Computed values

compound	symmetry	case	experiment	method	remark	result
rutile TiO2	P42/mnm	Tc on Ti's site, net spin 0 μB at charge +3 and 1 μB at charge +2	-	DD-r2SCAN	depends on the cell's size	transition level above valence band (+3/+2) 1.07 eV; transition level below conduction band (+3/+2) 2.40 eV
ZnTe	F-43m, cubic	molybdenum incorporated on the zinc sublattice (MoZn)	-	r2SCAN+rVV10 with HSE06 band edges	spin-orbit coupling matters here, and is left out; less sure for a partly filled d or f shell; a charge may not be stable	transition level above valence band (-1/-2) 2.29 eV; transition level below conduction band (-1/-2) 0.04 eV
ferroelectric LiTaO3	R3c, rhombohedral	vanadium incorporated on the tantalum sublattice	-	G0W0 from r2SCAN + r2SCAN relaxation energies	less sure for a partly filled d or f shell; the host's gap is unsure; not converged with the cell's size; not checked against measurements	transition level above valence band (0/-1) 3.30 eV
MgZn7Se8	F-43m, cubic	lead incorporated on the magnesium sublattice (PbMg), alloy with an ordered atomic arrangement	-	HSE06	spin-orbit coupling matters here, and is left out; the host's gap may be too narrow	transition level above valence band (+2/+1) 0.63 eV; transition level below conduction band (+2/+1) 1.86 eV; transition level above valence band (+1/0) 1.16 eV; transition level below conduction band (+1/0) 1.33 eV
zinc-blende ZnS	F-43m	Sc on Zn's site, in its lowest form at each charge	ZnS (phase not stated): defect level below the conduction band = 0.35 eV (for Sc, donor, Zn site)	HSE06	not checked against measurements	transition level above valence band (+1/0) 3.04 eV; pressure coefficient of the transition level's height above the valence band (+1/0) -6 meV/GPa; pressure coefficient of the transition level's depth below the conduction band (+1/0) 69 meV/GPa
Zn4SeS3	P-43m, cubic	bismuth incorporated on the selenium sublattice (BiSe), alloy with an ordered atomic arrangement	-	G0W0 from r2SCAN + r2SCAN relaxation energies	spin-orbit coupling matters here, and is left out; the host's gap may be too narrow; not converged with the cell's size; not checked against measurements	transition level above valence band (0/-1) 1.76 eV
diamond cubic Si	-	gold at a substitutional site neighboring boron at a substitutional site (AuSi–BSi), spin-polarized, total moment 2 μB at charge state 0 and 3 μB at charge state -1	-	HISS	the spin is unsure; the pair isn't bound at some charges; this method missed its lab check	transition level above valence band (0/-1) 0.66 eV; transition level below conduction band (0/-1) 0.76 eV
monoclinic ZrO2	-	antimony incorporated on the zirconium sublattice (SbZr), spin-polarized, total moment 1 μB at charge state 0 and 0 μB at charge state -1	-	HISS	one charge is never the lowest (negative U); this method missed its lab check	transition level above valence band (0/-1) 3.36 eV; transition level below conduction band (0/-1) 2.78 eV
ordered Mg$_{0.5}$Zn$_{0.5}$Se	P$\bar{4}$m2	K on the Zn site, ordered alloy	-	r2SCAN+rVV10 with HSE06 band edges + a polaron self-interaction correction	the host's gap may be too narrow; this method missed its lab check	transition level above valence band (0/-1) 0.92 eV; transition level below conduction band (0/-1) 2.02 eV
CO_S in free-standing monolayer 1T-SnS2	-	-	-	rev-vdW-DF2	such values missed their lab check	transition level above valence band (+1/0) 0.63 eV; transition level below conduction band (+1/0) 0.85 eV; transition level relative to the vacuum level (+1/0) -6.31 eV; transition level above valence band (0/-1) 1.76 eV; transition level below conduction band (0/-1) -0.27 eV; transition level relative to the vacuum level (0/-1) -5.19 eV
monoclinic HfO2	-	carbon incorporated on the oxygen sublattice neighboring tantalum incorporated on the hafnium sublattice (CO–TaHf), charge-state-specific ground-state geometry	-	DD-r2SCAN	its two charges lie on unlike sites or axes; not checked against measurements	transition level above valence band (+2/-1) 3.12 eV; pressure coefficient of the transition level's height above the valence band (+2/-1) 8 meV/GPa; pressure coefficient of the transition level's depth below the conduction band (+2/-1) -1 meV/GPa
double C substitution at adjacent upper and lower Se sites of an isolated 2H-WSe2 monolayer	-	-	-	dielectric-dependent range-separated hybrid r2SCAN	such values missed their lab check	transition level above valence band (0/-1) 1.08 eV; transition level below conduction band (0/-1) 1.50 eV; transition level relative to the vacuum level (0/-1) -4.69 eV; transition level above valence band (-1/-2) 2.09 eV; transition level below conduction band (-1/-2) 0.48 eV; transition level relative to the vacuum level (-1/-2) -3.67 eV
rhombohedral perovskite LaAlO3	-	nitrogen incorporated on the oxygen sublattice (NO), total magnetic moment 0 μB for q = +3 and 1 μB for q = +2, metastable configuration at q = +2	-	DD-r2SCAN	it has rearranged away from the named sites; one charge is never the lowest (negative U)	transition level above valence band (+3/+2) 4.88 eV; transition level below conduction band (+3/+2) 1.36 eV
zinc-blende AlAs	F-43m	Ti on Al's site, in its lowest form at each charge	-	r2SCAN	not checked against measurements	transition level above valence band (+1/0) 0.75 eV; pressure coefficient of the transition level's height above the valence band (+1/0) 12 meV/GPa; pressure coefficient of the transition level's depth below the conduction band (+1/0) -31 meV/GPa
cubic BAs	F-43m	interstitial Ar	-	DD-RSH-CAM	the carriers may be the host's own; a lower state may be missing; not converged with the cell's size; this method missed its lab check	transition level above valence band (+1/0) 0.66 eV; transition level below conduction band (+1/0) 1.14 eV
InAl3P4	P-43m	Be on In's site, an ordered alloy	-	HSE06 + a hydrogenic model with r2SCAN's band mass	the host's gap may be too narrow; not checked against measurements	transition level above valence band (0/-1) 0.14 eV; transition level below conduction band (0/-1) 2.26 eV
Ru interstitial in a-As2Se3	-	energetically preferred site of each cell, arithmetic mean over cells	-	PBEsol on r2SCAN geometries	not checked against measurements; a learned potential made the glass; the guest binds to a flaw of the glass in some cells; this method may prefer other sites; charge or spin leaves the guest in some cells	transition level above valence band (0/-1) 0.71 eV
w-AlN	-	gold incorporated on the aluminum sublattice (AuAl), spin-polarized, total moment 2 μB at charge state +2 and 3 μB at charge state +1	-	r2SCAN	one charge would lose its carrier to a band; this method missed its lab check	transition level above valence band (+2/+1) -0.30 eV; transition level below conduction band (+2/+1) 5.21 eV
zircon (ZrSiO4)	-	hydrogen at an interstitial site (H_i), spin-polarized, total moment 0 μB at charge state +1 and 1 μB at charge state 0	-	DD-r2SCAN	one charge is never the lowest (negative U)	transition level above valence band (+1/0) 6.43 eV; transition level below conduction band (+1/0) 1.25 eV
Rh interstitial in a-Ge2As3Se5	-	energetically preferred site of each cell, arithmetic mean over cells	-	HSE06 on r2SCAN geometries	not checked against measurements; a learned potential made the glass; the guest binds to a flaw of the glass in some cells	transition level above valence band (+3/+1) 0.14 eV; transition level above valence band (+1/-1) 0.91 eV
wurtzite GaN	P63mc	Fe on Ga's site next to interstitial N, net spin 4 μB at charge +2 and 3 μB at charge +1	-	DD-r2SCAN	may be a broken-symmetry spin state	transition level above valence band (+2/+1) 0.41 eV; transition level below conduction band (+2/+1) 3.28 eV
corundum (Al2O3)	-	carbon incorporated on the oxygen sublattice neighboring hydrogen at an interstitial site (C_O–H_i), total magnetic moment 0 μB for q = +3 and 1 μB for q = +2, metastable configuration at q = +2	-	r2SCAN	it has rearranged away from the named sites; one charge is never the lowest (negative U); this method missed its lab check	transition level above valence band (+3/+2) 1.77 eV; transition level below conduction band (+3/+2) 5.38 eV
diamond-cubic Ge	Fd-3m	Al on Ge's site next to In on Ge's site, net spin 0 μB at charge 0 and 1 μB at charge -1	-	HISS	the pair isn't bound at some charges; this method missed its lab check	transition level above valence band (0/-1) 0.21 eV; transition level below conduction band (0/-1) 0.85 eV
cubic AlP	-	gadolinium incorporated on the aluminum sublattice (GdAl)	-	DD-RSH-CAM	a charge may not be stable; 4f levels left out	transition level above valence band (+1/0) 0.39 eV; transition level below conduction band (+1/0) 2.10 eV
Al4Sb3As	P-43m, cubic	bromine incorporated on the antimony sublattice (BrSb), alloy with an ordered atomic arrangement	-	DD-RSH-CAM	spin-orbit coupling matters here, and is left out	transition level above valence band (+2/0) 0.91 eV; transition level below conduction band (+2/0) 0.56 eV
α-quartz SiO2	P3221	Mg on Si's site next to interstitial H, in its lowest form at each charge	-	HSE06	not checked against measurements	transition level above valence band (0/-1) 1.99 eV; pressure coefficient of the transition level's height above the valence band (0/-1) -62 meV/GPa; pressure coefficient of the transition level's depth below the conduction band (0/-1) 167 meV/GPa
ferroelectric LiNbO3	R3c, rhombohedral	nickel incorporated on the niobium sublattice (NiNb)	-	r2SCAN with HSE06 band edges	less sure for a partly filled d or f shell; a charge may not be stable; the host's gap is unsure; this method missed its lab check	transition level above valence band (-1/-2) 2.25 eV; transition level below conduction band (-1/-2) 2.78 eV; transition level above valence band (-2/-3) 2.28 eV; transition level below conduction band (-2/-3) 2.75 eV
rhombohedral YOF	-	chromium incorporated on the yttrium sublattice (CrY)	-	HSE06	less sure for a partly filled d or f shell; a charge may not be stable; the carriers may be the host's own; the host's gap may be too narrow; this method missed its lab check	transition level above valence band (-2/-3) 6.58 eV; transition level below conduction band (-2/-3) 0.06 eV
Si2CN4	Aea2	Bi on C's site	-	DD-RSH-CAM	spin-orbit coupling matters here, and is left out; a charge may not be stable; the carriers may be the host's own; this method missed its lab check	transition level above valence band (-1/-2) 5.85 eV; transition level below conduction band (-1/-2) 1.61 eV; transition level above valence band (-2/-3) 6.02 eV; transition level below conduction band (-2/-3) 1.44 eV
InGaZnO4	P2/m, monoclinic	silicon incorporated on the gallium sublattice neighboring fluorine at an interstitial site (Si_Ga–F_i), cation-ordered structure, total magnetic moment 1 μB for q = +1 and 0 μB for q = 0, metastable configuration at q = 0	-	DD-r2SCAN	the same atoms are lower as another defect	transition level above valence band (+1/0) 1.34 eV; transition level below conduction band (+1/0) 2.74 eV
HfZrO4	Pc, monoclinic	tungsten incorporated on the hafnium sublattice neighboring yttrium incorporated on the hafnium sublattice (WHf–YHf), chemically ordered alloy, most stable configuration at every charge state	-	DD-r2SCAN	its two charges lie on unlike sites or axes; not checked against measurements	transition level above valence band (0/-1) 3.95 eV; pressure coefficient of the transition level's height above the valence band (0/-1) 15 meV/GPa; pressure coefficient of the transition level's depth below the conduction band (0/-1) -2 meV/GPa
La interstitial in a-ZrSiO4	-	energetically preferred site of each cell, arithmetic mean over cells	-	r2SCAN+rVV10 on r2SCAN geometries	not checked against measurements; a learned potential made the glass; charge or spin leaves the guest in some cells	transition level above valence band (+3/+2) 3.02 eV